DFT results

SbSO (I4/mmm, No. 139) by SevenNet-l3i5 (machine-learned potential) → E<sub>f</sub> -0.73 eV atom⁻¹
Sn<sub>6</sub>AuPd<sub>3</sub> (R-3m, No. 166) by DFT-HSE06 → E<sub>f</sub> -0.43 eV atom⁻¹
YSiGe (P-6m2, No. 187), ordered P-6m2 structure with 100% unlike-atom pairs by DFT-r2SCAN → E<sub>f</sub> -0.50 eV atom⁻¹
Pb3As2O8 (C2/m) by DFT (LDA) (remark: doubtful: it includes the strain energy of another functional's geometry) → E<sub>f</sub> -1.54 eV atom⁻¹ [lab value: Pb3As2O8 (phase not stated): formation enthalpy = -1780.2 kJ/mol, or -1.4193 eV/atom (single crystal, 298.15 K)]
Ag<sub>4</sub>Sr<sub>2</sub>Ba (Immm, No. 71) by DFT-r2SCAN → E<sub>f</sub> -0.29 eV atom⁻¹
Co<sub>7</sub>Mn (P4/mmm, No. 123) by DFT-HSE06 (remark: doubtful: it includes the strain energy of another functional's geometry) → E<sub>f</sub> 0.02 eV atom⁻¹
SnReTeS<sub>2</sub>Se (Cm, No. 8) by optB88-vdW (remark: doubtful: it includes the strain energy of another functional's geometry) → E<sub>f</sub> -0.31 eV atom⁻¹
CuAuSb (P2<sub>1</sub>3, No. 198) by PET-MAD-S 1.6 (machine-learned potential) → E<sub>f</sub> 0.02 eV atom⁻¹
NiCo<sub>3</sub>Mn<sub>4</sub> (P4/mmm, No. 123) by DFT-r2SCAN → E<sub>f</sub> -0.20 eV atom⁻¹
Fe<sub>5</sub>NiRh<sub>4</sub> (P3m1, No. 156) by DFT-HSE06 (remark: doubtful: it includes the strain energy of another functional's geometry) → E<sub>f</sub> -0.08 eV atom⁻¹
ordered HgS<sub>0.25</sub>Se<sub>0.75</sub> (C2/m, No. 12) by MACE-MPA-0 (machine-learned potential) → E<sub>f</sub> -0.04 eV atom⁻¹
SnAu<sub>4</sub>Ba (F-43m, No. 216) by MS0 (remark: doubtful: it includes the strain energy of another functional's geometry) → E<sub>f</sub> -0.38 eV atom⁻¹
PdGeS<sub>3</sub> (C2/m, No. 12) by rev-vdW-DF2 → E<sub>f</sub> -0.44 eV atom⁻¹
NiAu<sub>6</sub>Ta (P4/mmm, No. 123) by DFT-PBEsol → E<sub>f</sub> 0.14 eV atom⁻¹
Ni4Cu5In3 (P3m1) by DFT-HSE06 → E<sub>f</sub> -0.04 eV atom⁻¹
CuCo (Pm-3m, No. 221) by DFT-PBEsol → E<sub>f</sub> 0.27 eV atom⁻¹
ordered Ru<sub>2</sub>Si<sub>0.5</sub>Ge<sub>0.5</sub> (Pmn2<sub>1</sub>, No. 31) by DFT-PBEsol → E<sub>f</sub> -0.27 eV atom⁻¹
TaW<sub>2</sub>TiC<sub>4</sub> (C2/m, No. 12) by DFT-PBEsol → E<sub>f</sub> -0.40 eV atom⁻¹
TiGeO<sub>4</sub> (Cmmm, No. 65) by DFT-PBEsol → E<sub>f</sub> -2.46 eV atom⁻¹
TaLiSe<sub>3</sub> (R3c, No. 161) by DFT-HSE06 → E<sub>f</sub> -0.88 eV atom⁻¹
CoSr<sub>2</sub>O<sub>2</sub>ClI (I4mm, No. 107) by DFT-PBEsol → E<sub>f</sub> -2.00 eV atom⁻¹
Ni<sub>2</sub>Pt<sub>5</sub>Co<sub>2</sub>Pd (P2/m, No. 10) by SevenNet-0 (machine-learned potential) → E<sub>f</sub> -0.07 eV atom⁻¹
BiInCuCo<sub>3</sub> (P3m1, No. 156) by SevenNet-l3i5 (machine-learned potential) → E<sub>f</sub> 0.29 eV atom⁻¹
Ni<sub>2</sub>Pt<sub>5</sub>Co<sub>2</sub>Ru (P2/m, No. 10) by optB86b-vdW (remark: doubtful: it includes the strain energy of another functional's geometry) → E<sub>f</sub> -0.03 eV atom⁻¹